Calculated properties

rev-vdW-DF2//r2SCAN+rVV10 gives a neutral Si atom on Al's site in clean AlAs(001)-c(4×4)β (1.28 nm² cell) (remark: r2SCAN+rVV10 missed its lab check) a segregation energy, atomic layer 9 → atomic layer 3 (negative values favor segregation) of -0.95 eV, a ΔE_seg, 9th → 5th atomic layer (< 0 if favourable) of -0.42 eV and a ΔE_seg, 9th → 7th atomic layer (< 0 if favourable) of -0.23 eV.